## Ti in hcp Ru at the symmetric tilt grain boundary with boundary plane (11-23) and rotation axis [1-100], Ru substitutional site, 0.6 Å off the boundary plane, 1 solute/0.83 nm²
r2SCAN results
remark: this method missed its lab check
segregation energy ΔE_seg from a bulk Ru substitutional site (negative if bound): -0.64 eV

## Mn at the Ru/TiN coincidence phase boundary, (0001) plane of Ru against the N-terminated (111) plane of TiN, solute substitution for Ru at a distance of 0.8 Å from the interface plane, one solute per 1.01 nm², 16:13 surface-cell coincidence, 13.9° rotation, strain on TiN 0.3% and 0.3%
r2SCAN results
remark: not checked against measurements; an idealized interface, with no sites tried inside the TiN
segregation energy ΔE_seg from a bulk Ru substitutional site (negative if bound): -1.06 eV